C10H20N2O8 (Pc); r²SCAN+rVV10; E_f: -0.57 eV atom⁻¹
ScHfFeIr (F-43m); r²SCAN; E_f: -0.62 eV atom⁻¹
K2Li2SiO4 (P-1); r²SCAN; E_f: -2.42 eV atom⁻¹
Y2ScZn6 (P6/mmm); r²SCAN; E_f: -0.41 eV atom⁻¹
MgAgAl3 (P-1); r²SCAN; E_f: 0.02 eV atom⁻¹
Yb4Os7Ge6 (Im-3m); r²SCAN; E_f: -0.34 eV atom⁻¹
Cs2CoPdO4 (C2/m); r²SCAN+U+rVV10; E_f: -1.16 eV atom⁻¹
Ba2CuO2F2 (I4/mmm); r²SCAN+U; E_f: -2.82 eV atom⁻¹
FeCuSn4 (I4/mcm); r²SCAN; E_f: 0.18 eV atom⁻¹
Ba2NiRhSn4 (Amm2); r²SCAN; E_f: -0.61 eV atom⁻¹
Co3RuIr4 (P4/mmm); r²SCAN; E_f: 0.04 eV atom⁻¹
CsMoO2(PO4) (Fddd); r²SCAN; E_f: -2.33 eV atom⁻¹
CaMo2O4 (Pnma); r²SCAN+U; E_f: -2.39 eV atom⁻¹
LiTlSbBr6 (P312); r²SCAN+rVV10; E_f: -0.87 eV atom⁻¹
NaMgCuH4 (P21/m); r²SCAN; E_f: -0.20 eV atom⁻¹
BaLa2CoO5 (Immm); r²SCAN+U; E_f: -3.03 eV atom⁻¹
Ta2VRu (Fm-3m); r²SCAN; E_f: -0.32 eV atom⁻¹
Tl3Cu2CdF9 (P-3m1); r²SCAN; E_f: -2.00 eV atom⁻¹
NbNi12Zn3 (P4/mmm); r²SCAN; E_f: -0.17 eV atom⁻¹
Y3Au2Si4 (C2/m); r²SCAN; E_f: -0.88 eV atom⁻¹
Na3PrY2Te6 (C2/m); r²SCAN+rVV10; E_f: -1.57 eV atom⁻¹
Pd6SnSb (P4/mmm); r²SCAN; E_f: -0.43 eV atom⁻¹
HgGeSb2 (I-42d); r²SCAN+rVV10; E_f: 0.10 eV atom⁻¹
Ni6InSb (Pmm2); r²SCAN; E_f: -0.09 eV atom⁻¹
PbTe5O11 (C2/c); r²SCAN; E_f: -1.11 eV atom⁻¹
Mn6Ge2CN (P-4m2); r²SCAN; E_f: -0.26 eV atom⁻¹
Ca2Mg2Pd15 (R-3m); r²SCAN; E_f: -0.38 eV atom⁻¹
MgNiAl5 (P4/mmm); r²SCAN; E_f: -0.20 eV atom⁻¹
Ti3VMo (P21/m); r²SCAN; E_f: -0.05 eV atom⁻¹
Na3PrHo2Se6 (C2/m); r²SCAN+rVV10; E_f: -1.97 eV atom⁻¹
Fr2Fe2Cl7 (Cm); r²SCAN+U+rVV10; E_f: -1.51 eV atom⁻¹
PmMnO3 (Pnma); r²SCAN+U; E_f: -2.99 eV atom⁻¹